In2PAs (R3m), -2.4% equibiaxial strain in (11-20) | DFT-PBE | average volume per atom: 27.1 Å³ per atom
orthorhombic CdSnO3 | DFT-PBE (remark: doubtful: it includes the strain energy of another functional's geometry) | formation energy per atom: -1.39 eV atom⁻¹
AlB3N4 (R3m), under 3 GPa | DFT-PBE | minimum optical phonon frequency ω_min at the Γ point (imaginary modes negative): 200.3 cm-1 | direction-averaged optical dielectric constant: 4.817
InGaSe2, 2D sheet | PBEsol+SOC (remark: doubtful) | conduction band minimum below the vacuum level: 4.39 eV
MgRuO3 (R-3), same cell size and shape as MgFeO3 | DFT-PBEsol (remark: doubtful: the average over energy may be far from the value at the Fermi level itself, and can even change the other way) | electronic density of states near the Fermi level (within about 0.2 eV): 0.698 states/eV per atom
Hg2SeTe (P3m1) | DFT (LDA) (remark: doubtful) | elastic stiffness c44: 11.86 GPa | VRH Poisson's ratio: 0.381 | polycrystalline longitudinal elastic wave velocity vl: 2.888 km s⁻¹ | polycrystalline shear wave velocity: 1.266 km s⁻¹ | elastic Debye temperature θD: 136.0 K
SiGe (I-4m2) | revPBE | electronic density of states near the Fermi level (within about 0.2 eV): 0.362 states/eV per atom | mean magnitude of the group velocity on the Fermi surface: 13.21 10⁵ m/s
Na2Mn2PAs (P4mm) | DFT-PBE | cell length a: 4.040 angstrom | unit cell dimension c: 6.985 angstrom | density: 3.813 g cm⁻³ | mean distance to the closest neighbouring atom: 2.644 angstrom
Fe2Co3Ni3 (P4mm) | PET-OMat-S (machine-learned potential) | average volume per atom: 11.0 Å³ per atom
C11b TaNi2, +1.5% equibiaxial strain in (100) | EAM (force field) (remark: without LO-TO splitting) | highest optical phonon frequency at Γ: 256 cm-1
marcasite-type RuAs2 (Pnnm), at 4 GPa | DFT-PBEsol | minimum optical phonon frequency ω_min at the Γ point (imaginary modes negative): 130.4 cm-1
Na3Li2VO4 (Pmn21) | DFT (r2SCAN) | largest single-site spin moment (m_max): 1.760 μ_B
Ba2Eu2Al5 (P63/mmc) | PBE+U | largest single-site spin moment (m_max): 6.800 μ_B
Zr2Ti3N5 (C2/m), under 4.5 GPa | DFT-PBEsol | average volume per atom: 10.2 Å³ per atom
KSrWNbO6 (F-43m) | TPSS | theoretical band gap: 0.00 eV
Sr2FeCuO6 (Fm-3m) | PET-OMat-S (machine-learned potential) | average volume per atom: 11.8 Å³ per atom